DFT results

ZnSbO2Cl (space group Cmcm) by G₀W₀@r2SCAN => computed G0W0 band gap 4.54 eV
InSnF3 (space group R-3), against: Si by G₀W₀@r2SCAN => computed G0W0 band gap 3.77 eV
TlGeCl7 (space group P-3) by G₀W₀@r2SCAN => computed G0W0 band gap 4.68 eV
LiMgI3 (space group P-31m) by G₀W₀@r2SCAN => computed G0W0 band gap 5.47 eV
TiP2O7 (space group P21) by G₀W₀@r2SCAN => computed G0W0 band gap 5.73 eV
PbHfSi2O8 (space group Pmma) by G₀W₀@r2SCAN => computed G0W0 band gap 3.59 eV
AgGaSnS4 (space group I-4) by G₀W₀@r2SCAN => computed G0W0 band gap 2.75 eV
TiSnO4 (space group Cmmm) by G₀W₀@r2SCAN => computed G0W0 band gap 3.70 eV
Ge2OS (space group P21) by G₀W₀@r2SCAN => computed G0W0 band gap 2.58 eV
BeTiN2 (space group P-3m1) by G₀W₀@r2SCAN => computed G0W0 band gap 3.63 eV
LiTlF4 (space group I41/a) by G₀W₀@r2SCAN => computed G0W0 band gap 6.02 eV
ZnCl2 (space group P42/nmc) by G₀W₀@r2SCAN => computed G0W0 band gap 6.64 eV
BiO(NO3) (space group Pcca) by G₀W₀@r2SCAN => computed G0W0 band gap 4.90 eV
PbBiTcO7 (space group P-3) by G₀W₀@r2SCAN => computed G0W0 band gap 3.56 eV
RbYO2 (space group R-3m) by G₀W₀@r2SCAN => computed G0W0 band gap 6.03 eV
PbCd2TiO6 (space group R3) by G₀W₀@r2SCAN => computed G0W0 band gap 2.48 eV